r2SCAN meta-GGA gives BaCu₂GaS₄ [I4̄2m] a magnetic moment of 0.00 μB/atom.

r2SCAN+rVV10 predicts that NaNpH2Cl8 [P-1] has a magnetic moment of 0.17 μB/atom.

r2SCAN meta-GGA gives ScCoBi [F-43m] a magnetic moment of 0.00 μB/atom.

r2SCAN meta-GGA gives Co₂YZn₁₀ [Fmmm] a magnetic moment of 0.23 μB/atom.

r2SCAN+rVV10 gives K₄PaSe₈U₃ [R3̄m] a magnetic moment of 0.69 μB/atom.

r2SCAN+rVV10 predicts that CeCs₂Pu₂Se₆ [C2/m] has a magnetic moment of 0.91 μB/atom.

r2SCAN+U predicts that Cs₂F₁₂Mo₃Rb [R3̄m] has a magnetic moment of 0.17 μB/atom.

r2SCAN meta-GGA predicts that IrPt₁₄Rh [Amm2] has a magnetic moment of 0.32 μB/atom.

r2SCAN+U gives F₇Rb₃V₂ [I4/mmm] a magnetic moment of 0.00 μB/atom.

r2SCAN meta-GGA gives CrGaMo₂ [Ama2] a magnetic moment of 0.00 μB/atom.

r2SCAN meta-GGA predicts that CuCo5Te8 [F-43m] has a magnetic moment of 0.14 μB/atom.

r2SCAN+rVV10 gives RbNpS3 [Pm-3m] a magnetic moment of 0.40 μB/atom.